First-principles data

Q: What does r²SCAN molecular dynamics give for the recoil ejection of HfCl from the surface of Cl-covered monoclinic HfO$_{2}$(-111) with 2.3 terminal (on-top) and 6.9 bridging Cl per nm² (one trajectory at a recoil energy of 15.58 eV, collective outward-normal kick to HfCl including bridging ligands, 6 Hf-O, 1 Hf-Cl and 1 Cl-Hf surface bonds, Hf 2.88 Å below the highest atom, 1.31 nm² cell, 0 K, departing species defined as the kicked atoms and any ligands hanging on them, excluding any that split off) (remark: may be off, as the trajectory didn't conserve energy well)?
A: The restoring (binding) force on the ejecting fragment at 137.69 fs is 1.89 eV/Å, the restoring (binding) force on the ejecting fragment at 167.68 fs is 1.06 eV/Å, the restoring (binding) force on the ejecting fragment at 203.68 fs is -0.62 eV/Å, the restoring (binding) force on the ejecting fragment at 236.68 fs is 0.43 eV/Å, the restoring (binding) force on the ejecting fragment at 272.68 fs is -0.78 eV/Å and the restoring (binding) force on the ejecting fragment at 308.68 fs is 0.02 eV/Å.